Calculated properties

When B5P2AsSb2 in P1 is calculated with PBEsol+D3(BJ), the mean electron mass is 0.28 electron masses.

When MgSrSe2 in R-3m is calculated with HISS, the mean electron mass is 0.39 electron masses.